Computed values

An O atom (bonded to 3 Ga at 1.87 to 1.93 Å) in InGaZnO$_{4}$ in the amorphous state (pristine, quenched model 3) was studied in r2SCAN with semicore states (remark: such values missed their lab check; a learned potential made the glass), where its quadrupole coupling C_Q of ¹⁷O equals 5.22 MHz.